Calculated properties

a free-standing (100) film of 6 cation layers cut from polar orthorhombic (Pca21) ZrO2, polar axis c, at +3% biaxial strain, bare by r2SCAN+rVV10 (remark: the same calculation in HSE06 missed its lab check; it may have no barrier to the lower form; only metastable; the k-mesh can miss a band edge) → depth of the bulk valence band maximum below the higher of the two surface vacuum levels 7.54 eV, ionization energy from the bulk VBM at the surface with the lower vacuum level 7.39 eV
vacuum-separated HfO<sub>2</sub> (011) slab containing 8 cation planes and constructed from the non-centrosymmetric orthorhombic structure (space group Pca2_1), polar axis along c, 5 H<sub>2</sub>O adsorbed on each surface per 37 Å² cell by one-shot HSE06 on r2SCAN+rVV10 orbitals and geometries (remark: not checked against measurements; some molecules are loosely bound and turn easily; sensitive to the arrangement of H; the k-mesh can miss a band edge) → ionisation potential at the positive polar surface 4.89 eV, VBM depth below the vacuum level of the negative polar face 7.38 eV, electron affinity of the positive polar surface 0.56 eV, E<sub>ea</sub> (negatively polarised face) 3.06 eV, calculated band gap E<sub>g</sub> (counting any surface states) 4.3 eV